Calculated properties

alpha-Al$_{4}$C$_{4}$Si, neutral V$_{Al}$ by r²SCAN => change of the net moment by a vacancy 1.19 μB